Computed values

r2SCAN+U predicts that monoclinic CrSbO4 (#14) has a number of electrons in occupied 3d states per Cr atom of 4.0, a mean energy of the filled chromium 3d states measured from the valence band edge of -2.19 eV, a number of electrons in occupied 5s states per Sb atom of 0.7, a mean energy of the filled antimony 5s states measured from the valence band edge of -9.05 eV, a number of electrons in occupied 5p states per Sb atom of 1.0 and a mean energy of the filled antimony 5p states measured from the valence band edge of -5.87 eV. r²SCAN gives monoclinic BaU2B2O10 (#12) a number of electrons in occupied 5p states per Ba atom of 5.9, a mean energy of the filled barium 5p states measured from the valence band edge of -10.19 eV, a number of electrons in occupied 6d states per U atom of 1.7, a mean energy of the filled uranium 6d states measured from the valence band edge of -3.21 eV, a number of electrons in occupied 5f states per U atom of 2.5 and a mean energy of the filled uranium 5f states measured from the valence band edge of -1.76 eV. r²SCAN predicts that monoclinic Y6C2NSe3 (#12) has a number of electrons in occupied 4d states per Y atom of 1.7, an occupied Y 4d band centre relative to EF of -3.19 eV, a number of electrons in occupied 2p states per C atom of 3.4, an occupied C 2p band centre relative to EF of -2.07 eV, a number of electrons in occupied 2p states per N atom of 4.2 and an occupied N 2p band centre relative to EF of -3.40 eV. r²SCAN gives orthorhombic La2Ni5Ir5 (#47) a number of electrons in occupied 5d states per Ir atom of 7.9 and an occupied Ir 5d band centre relative to EF of -3.03 eV.